Computed values

| Formula | System | Theory | Remark | Thermochemical threshold energy at 0 K [eV] |
|---|---|---|---|---|
| gas-phase dissociative ionization e⁻ + iPrOH → CH3CH(CH2)OH⁺ (rearranged) + H + 2 e⁻ | parent molecule: isopropanol | CCSD(T)//ωB97X-D3(BJ) | - | 10.16 |
| process e⁻ + Sc(SiH3)Cl2 → ScCl2 + SiH3⁻ (dissociative attachment, gas phase) | - | r²SCAN-D4//ωB97X-D3(BJ) | not checked against measurements | 1.05 |
| the gas-phase ion-pair formation e⁻ + RuI(CO)3 → Ru(CO)3⁺ + I⁻ + e⁻ | - | CCSD(T)//ωB97X-D3(BJ) | not checked against measurements | 7.00 |
| gas-phase ion-pair formation e⁻ + TiCl(OMe)2 → TiCl(OMe)⁺ + OCH3⁻ + e⁻ | - | r²SCAN-D4//ωB97X-D3(BJ) | not checked against measurements | 10.23 |
| the gas-phase dissociative ionization e⁻ + ZnCpCl → ZnCp + Cl⁺ + 2 e⁻ | - | PBE0-D3(BJ)//ωB97X-D3(BJ) | not checked against measurements | 17.29 |
| gas-phase ion-pair formation e⁻ + NiCp(OH) → Ni(OH)⁺ + Cp⁻ + e⁻ | - | B2GP-PLYP-D3(BJ)//ωB97X-D3(BJ) | not checked against measurements | 10.05 |
| dissociative electron capture by gaseous Rh(CO)4 to form the Rh(CO)3⁻ anion and neutral CO | - | B2GP-PLYP-D3(BJ)//ωB97X-D3(BJ) | not checked against measurements | -1.65 |
| electron-impact fragmentation of CHF2O gas into the cation COF2⁺ and the atomic anion H⁻ | parent molecule: difluoromethoxy radical | CCSD(T)//ωB97X-D3(BJ) | not checked against measurements | 12.38 |
| gas-phase dissociative ionization e⁻ + Mg(thd) → Mg⁺ + thd + 2 e⁻ | thd: 2,2,6,6-tetramethyl-3,5-heptanedionato | ωB97M-V//ωB97X-D3(BJ) | not checked against measurements | 10.86 |
| gas-phase dissociative electron attachment e⁻ + Ge(CH2Ph)Cl3 → Ge(CH2Ph)Cl2⁻ + Cl | - | ωB97M-V//ωB97X-D3(BJ) | not checked against measurements | 0.85 |
| the gas-phase dissociative ionization e⁻ + Rh(OH) → Rh + OH⁺ + 2 e⁻ | - | PBE0-D3(BJ)//ωB97X-D3(BJ) | not checked against measurements; a ground state's spin is unsure; an atom's spin-orbit lowering may be too small | 15.87 |
| gas-phase dissociative ionization e⁻ + BMe(OH)2 → B(OH)2 + CH3⁺ + 2 e⁻ | - | PBE0-D3(BJ)//ωB97X-D3(BJ) | not checked against measurements | 14.36 |
| dissociation of an isolated ZrCl(NH2) molecule into Zr(NH2) and Cl⁻ upon capture of a free electron | - | CCSD(T)//ωB97X-D3(BJ) | not checked against measurements; a ground state's spin is unsure | 1.51 |
| gas-phase dissociative ionization e⁻ + SiH2(py) → SiH2⁺ + pyridine + 2 e⁻ | py: pyridine | PBE0-D3(BJ)//ωB97X-D3(BJ) | not checked against measurements | 10.38 |
| gas-phase dissociative electron attachment e⁻ + Mo(NtBu)Br → Mo(NtBu)⁻ + Br | - | B2GP-PLYP-D3(BJ)//ωB97X-D3(BJ) | not checked against measurements; spin-contaminated | 3.86 |
| dissociative electron capture by gaseous GaClBr2 to give GaClBr⁻ and atomic bromine | - | PBE0-D3(BJ)//ωB97X-D3(BJ) | not checked against measurements | 0.47 |
| dissociative (e,2e) reaction of gas-phase S2F2 leading to neutral SSF and the F⁺ ion | parent molecule: disulfur difluoride | PBE0-D3(BJ)//ωB97X-D3(BJ) | not checked against measurements | 20.52 |
| the gas-phase ion-pair formation e⁻ + NbF3 → NbF2⁺ + F⁻ + e⁻ | - | CCSD(T)//ωB97X-D3(BJ) | not checked against measurements; a ground state's spin is unsure | 10.48 |
| gas-phase dissociative electron attachment e⁻ + Ga(OMe) → Ga + OCH3⁻ | - | B2GP-PLYP-D3(BJ)//ωB97X-D3(BJ) | not checked against measurements | 2.65 |
| S⁻ formation from gaseous RuS3 by electron-induced ion-pair dissociation, leaving a rearranged RuS2⁺ fragment | - | CCSD(T)//ωB97X-D3(BJ) | not checked against measurements; some of this molecule's thresholds have a large triples correction | 10.26 |
| gas-phase dissociative electron attachment e⁻ + InBr3(PMe3) → InBr2(PMe3)⁻ + Br | - | r²SCAN-D4//ωB97X-D3(BJ) | not checked against measurements | 0.99 |
| the gas-phase dissociative ionization e⁻ + SiMe2(vinyl) → SiMe2 + C2H3⁺ + 2 e⁻ | - | CCSD(T)//ωB97X-D3(BJ) | not checked against measurements | 11.70 |
| electron-impact fragmentation of GeFCl2 gas into the cation GeCl2⁺ and the atomic anion F⁻ | - | CCSD(T)//ωB97X-D3(BJ) | not checked against measurements | 9.99 |
| the gas-phase ion-pair formation e⁻ + AsH2(NEt2) → AsH2⁻ + NEt2⁺ (rearranged) + e⁻ | - | ωB97M-V//ωB97X-D3(BJ) | not checked against measurements | 6.08 |
| dissociative electron capture by gaseous GeH(OH)3 to give Ge(OH)3⁻ and atomic hydrogen | - | CCSD(T)//ωB97X-D3(BJ) | not checked against measurements | 1.08 |
| dissociation of an isolated RuBr(CO)2 molecule into Ru(CO)2 and Br⁻ upon capture of a free electron | - | r²SCAN-D4//ωB97X-D3(BJ) | not checked against measurements | 0.27 |
| gas-phase dissociative ionization e⁻ + AlMe(iBu) → Al(iBu) + CH3⁺ + 2 e⁻ | - | B2GP-PLYP-D3(BJ)//ωB97X-D3(BJ) | not checked against measurements | 11.69 |
| gas-phase dissociative ionization e⁻ + SiI(NMe2)3 → SiI(NMe2)2 + NMe2⁺ + 2 e⁻ | - | PBE0-D3(BJ)//ωB97X-D3(BJ) | not checked against measurements; a ground state's spin is unsure; the ion is taken intact, though it has a lower isomer | 12.56 |
| process e⁻ + SiH3(OH) → SiH3 + OH⁻ (dissociative attachment, gas phase) | - | B2GP-PLYP-D3(BJ)//ωB97X-D3(BJ) | not checked against measurements | 3.46 |
| dissociative electron capture by gaseous SiOFBr to give SiFBr⁻ and atomic oxygen | - | PBE0-D3(BJ)//ωB97X-D3(BJ) | not checked against measurements | 4.21 |
| gas-phase dissociative electron attachment e⁻ + GaH2(SMe) → GaH(SMe) + H⁻ | - | B2GP-PLYP-D3(BJ)//ωB97X-D3(BJ) | not checked against measurements | 2.78 |
| dissociative electron capture by gaseous TaF3Cl2 to give TaF2Cl2⁻ and atomic fluorine | - | ωB97M-V//ωB97X-D3(BJ) | not checked against measurements | 3.63 |